First-principles data

Formula & Case & Functional & Remark & Initial-state O 1s binding energy relative to the average for oxygen in the defect-free film [eV] & Initial-state contribution to the O 1s binding energy shift, referenced to the same atom with no defect present [eV] \\
\hline
a-InGaZnO$_4$ obtained at a quenching rate of 270 K ps⁻¹ & O atom (bonded to 2 In and 1 Zn; 3.64 Å from the defect) at interstitial H (charge +1; as a hydroxyl; nearest metals Zn at 2.4 Å, Zn at 2.6 Å, In at 2.7 Å, Ga at 3.0 Å and In at 3.0 Å) & DFT-r2SCAN & not checked against measurements; a learned potential made the glass; includes a lasting rearrangement of the glass; without the cell's charged background, about 0.2 eV higher per unit of positive charge; with the core hole its sign may differ & -0.65 & -0.43 \\